r²SCAN+D3(BJ) run on ordered BeI0.5Br1.5 (Cm) finished: energy of formation = -1.20 eV/atom
PET-OMAD-S (machine-learned potential) run on ordered AlSb0.5As0.5 (P-4m2), superlattice with a 2 + 2 repeat finished: energy of formation = -0.25 eV/atom
rev-vdW-DF2 run on tantalum sulfide TaS2, isolated sheet, bilayer, parallel stacking, S above subsurface S finished: work function = 5.30 eV
GGA-PBE run on ordered Sn0.5Ge0.5Se2 (P-3m1), superlattice with a 1 + 1 repeat finished: density of states within about 0.4 eV of the Fermi level = 0.237 states/eV per atom
HSE06@PBE run on Zr2GeSiO8 (I-4) finished: calculated band gap = 6.19 eV
LDA run on ordered BaTe0.5Se0.5 (P4/nmm), superlattice with a 2 + 2 repeat finished: calculated band gap = 1.39 eV
GW (G0W0 from LDA) run on tungsten sulfide WS2 (P6_3/mmc) finished: calculated band gap = 1.34 eV; vs measured: band gap = 1.35 eV (2H, bulk)
RPBE run on TaNbAsP (Imm2), superlattice with a 1 + 1 repeat finished: volume = 17.2 Å³/atom
HSE06@PBE run on InGaS2, sheet, two layers, parallel, S over a hollow finished: calculated smallest direct gap = 2.281 eV
GGA-PBE run on Ti6AlInC2 (Pmma), 2 + 2 superlattice (remark: doubtful: it includes the strain energy of another functional's geometry) finished: energy of formation = -0.60 eV/atom
rev-vdW-DF2 run on FeB-type TiSi finished: density of states within about 0.4 eV of the Fermi level = 0.420 states/eV per atom
BLYP run on CrFeCN (P3m1), superlattice with a 2 + 2 repeat finished: density of states within about 0.4 eV of the Fermi level = 0.726 states/eV per atom, spin polarisation near the Fermi level = 0.24 %, largest spin moment on one atom = 2.162 μB
GGA-PBEsol run on sodium silver oxide NaAgO (P-42m), superlattice with a 2 + 2 repeat finished: energy of formation = -0.62 eV/atom
PBE+D3(BJ) run on Ce2TeI2, isolated sheet finished: density of states within about 0.2 eV of the Fermi level = 2.595 states/eV per atom, spin polarisation near the Fermi level = 81.12 %, largest spin moment on one atom = 1.036 μB
GGA-PBE run on Co2Cu2AlGaAs2 (P21), 2 + 2 superlattice finished: mean distance from Ga to its 8 nearest neighbours = 2.655 Å, mean distance from Al to its 8 nearest neighbours = 2.618 Å
HSE06@PBE run on WSTe, isolated sheet, two monolayers stacked with a 180° twist, sulfur above tellurium (remark: doubtful: the smearing may have much effect on the result) finished: ionization energy = 3.38 eV
PBE+D3 run on tin zinc selenide SnZnSe2, isolated sheet, bilayer, 0° twist, Se at the hollow site finished: calculated band gap = 0.55 eV
LDA run on SrPbPI, isolated sheet, two monolayers stacked with a 180° twist, lead above strontium finished: calculated band gap = 0.00 eV
GGA-PBEsol run on intermetallic Ru4CuNi (P-3m1), superlattice with a 2 + 2 repeat finished: energy of formation = 0.18 eV/atom
LDA run on cadmium iodide CdI2, isolated sheet finished: ionization energy = 6.33 eV
HSE run on MoSSe, sheet, two layers, parallel, Se over S (remark: doubtful) finished: electron affinity = 4.89 eV
r²SCAN+D4 run on In2NAs (P-4m2) (remark: doubtful: it includes the strain energy of another functional's geometry) finished: energy of formation = -0.06 eV/atom
PBEsol+D3 run on SbBiSeTe2, sheet, two layers, parallel, Te over Te finished: calculated band gap = 0.47 eV
SevenNet-0 (machine-learned potential) run on Cd2ZnS2Te (Imm2) finished: energy of formation = -0.58 eV/atom